formula, system, theory, remark, result
GaN(101̄0) with all outermost Ga and N atoms singly capped by F and H respectively, "etch step *GaF + HF(g) → *GaF-F + H (on 1 N) (HF splitting its H-F bond), cell area 0.99 nm²", RPBE//r2SCAN+rVV10, not checked against measurements; a higher saddle may lie on the way; the saddle covers only a later part of the step, energy barrier from the adsorbed reactants to the transition state 2.13 eV; saddle-point energy relative to the separated-reactant asymptote 1.93 eV
otherwise uncovered silicon (001) surface with 2×1 periodicity, "reaction F* + H* → HF(g) (recombinative desorption) at the two atoms of one dimer (Si-F and Si-H), 2.36 nm² supercell", rev-vdW-DF2//r2SCAN+rVV10, r2SCAN+rVV10 missed its lab check on barriers; a lower path may exist; no saddle was found, activation energy 2.81 eV